transition-state theory on RPBE with r2SCAN+rVV10's prefactor gives one adsorbed Bi atom on an Al(100) substrate (remark: the same calculation in r2SCAN+rVV10 missed its lab check on barriers) an adatom hop rate per path along the easy diffusion direction at 25 °C of 340 s⁻¹, an adatom hop rate per path along the easy diffusion direction at 100 °C of 29000 s⁻¹, an adatom hop rate per path along the easy diffusion direction at 250 °C of 4.6e+06 s⁻¹ and an adatom hop rate per path along the easy diffusion direction at 400 °C of 7.7e+07 s⁻¹. transition-state theory on r2SCAN+rVV10 predicts that one adsorbed In atom on an Os(0001) substrate (remark: this method missed its lab check on barriers) has an adatom hop rate per path along the easy diffusion direction at 25 °C of 3.1e+10 s⁻¹ and an adatom hop rate per path along the easy diffusion direction at 100 °C of 6.6e+10 s⁻¹. transition-state theory on RPBE with rev-vdW-DF2's prefactor predicts that a single Bi adatom on bare RuAl(110) (remark: the same calculation in r2SCAN+rVV10 missed its lab check on barriers) has an adatom hop rate per path along the easy diffusion direction at 25 °C of 5700 s⁻¹, an adatom hop rate per path along the easy diffusion direction at 100 °C of 280000 s⁻¹, an adatom hop rate per path along the easy diffusion direction at 250 °C of 2.4e+07 s⁻¹ and an adatom hop rate per path along the easy diffusion direction at 400 °C of 2.8e+08 s⁻¹. transition-state theory on r2SCAN+rVV10 with rev-vdW-DF2's prefactor predicts that a single yttrium adatom on the clean tantalum-terminated (0001) surface of θ-TaN (remark: this method missed its lab check on barriers; the program warned about an electronic state; the slab's magnetism may be an artefact; only a scale, as the barrier is under 3 kT) has an adatom hop rate per path along the easy diffusion direction at 250 °C of 1.1e+11 s⁻¹ and an adatom hop rate per path along the easy diffusion direction at 400 °C of 2e+11 s⁻¹. transition-state theory on rev-vdW-DF2 predicts that an adsorbed V monomer on the clean (001) surface of beta-Mo2N (remark: the same calculation in r2SCAN+rVV10 missed its lab check on barriers) has an adatom hop rate per path along the easy diffusion direction at 25 °C of 73 s⁻¹, an adatom hop rate per path along the easy diffusion direction at 100 °C of 10000 s⁻¹, an adatom hop rate per path along the easy diffusion direction at 250 °C of 3e+06 s⁻¹ and an adatom hop rate per path along the easy diffusion direction at 400 °C of 6.9e+07 s⁻¹. transition-state theory on r2SCAN+rVV10 predicts that a single Cl_ad on bare, dimerized Si(100) (buckled, p(2×2)) (remark: this method missed its lab check on barriers) has an adatom hop rate per path along the easy diffusion direction at 25 °C of 1.2e-09 s⁻¹, an adatom hop rate per path along the easy diffusion direction at 100 °C of 2.4e-05 s⁻¹, an adatom hop rate per path along the easy diffusion direction at 250 °C of 2.0 s⁻¹ and an adatom hop rate per path along the easy diffusion direction at 400 °C of 1100 s⁻¹. transition-state theory on RPBE with r2SCAN+rVV10's prefactor predicts that a single Cu adatom on Cu(100) with a 3:1 Cu:Zr mixed surface layer (remark: not checked against measurements; a lower route may have been missed; the adatom is metastable, as it's lower once it enters or rearranges the surface; the adatom is partly embedded, or the surface buckles under it; the added element's arrangement is assumed) has an adatom hop rate per path along the easy diffusion direction at 25 °C of 740 s⁻¹, an adatom hop rate per path along the easy diffusion direction at 100 °C of 75000 s⁻¹ and an adatom hop rate per path along the easy diffusion direction at 250 °C of 1.4e+07 s⁻¹. transition-state theory on r2SCAN+rVV10 gives a single Zn atom adsorbed on monolayer 1T-PtSe2 (remark: this method missed its lab check on barriers; only a scale, as the barrier is under 3 kT) an adatom hop rate per path along the easy diffusion direction at 250 °C of 4.6e+11 s⁻¹ and an adatom hop rate per path along the easy diffusion direction at 400 °C of 8e+11 s⁻¹. transition-state theory on PBEsol predicts that a single Ge adatom on Ru(10-10) (remark: the same calculation in r2SCAN+rVV10 missed its lab check on barriers) has an adatom hop rate per path along the easy diffusion direction at 25 °C of 83000 s⁻¹, an adatom hop rate per path along the easy diffusion direction at 100 °C of 3.9e+06 s⁻¹, an adatom hop rate per path along the easy diffusion direction at 250 °C of 3.1e+08 s⁻¹ and an adatom hop rate per path along the easy diffusion direction at 400 °C of 3.5e+09 s⁻¹. transition-state theory on r2SCAN+rVV10 with RPBE's prefactor gives a single Ru adatom on Ni(111) under 1.5% of biaxial tension (remark: not checked against measurements) an adatom hop rate per path along the easy diffusion direction at 25 °C of 4.7e+10 s⁻¹ and an adatom hop rate per path along the easy diffusion direction at 100 °C of 1e+11 s⁻¹. transition-state theory on RPBE gives one adsorbed Nb atom on an Fe(100) substrate (remark: the same calculation in r2SCAN+rVV10 missed its lab check on barriers; functionals disagree on its spin) an adatom hop rate per path along the easy diffusion direction at 25 °C of 2.2e+06 s⁻¹, an adatom hop rate per path along the easy diffusion direction at 100 °C of 3.4e+07 s⁻¹, an adatom hop rate per path along the easy diffusion direction at 250 °C of 7.4e+08 s⁻¹ and an adatom hop rate per path along the easy diffusion direction at 400 °C of 4.1e+09 s⁻¹. transition-state theory on r2SCAN+rVV10 gives one Na adatom on adsorbate-free anatase TiO2(101) (remark: this method missed its lab check on barriers) an adatom hop rate per path along the easy diffusion direction at 25 °C of 160 s⁻¹, an adatom hop rate per path along the easy diffusion direction at 100 °C of 20000 s⁻¹, an adatom hop rate per path along the easy diffusion direction at 250 °C of 4.7e+06 s⁻¹ and an adatom hop rate per path along the easy diffusion direction at 400 °C of 9.7e+07 s⁻¹.